Calculated properties

Crystal  System  Theory  Remark  ¹⁷O quadrupolar coupling constant C_Q [MHz]
low-density amorphous InGaZnO4 (5.53 g/cm³)  O atom (bonded to 2 Ga and 1 Zn at 1.80 to 2.00 Å), defect-free quenched configuration #2  HSE06 on r2SCAN geometries  such values missed their lab check; a learned potential made the glass  -4.23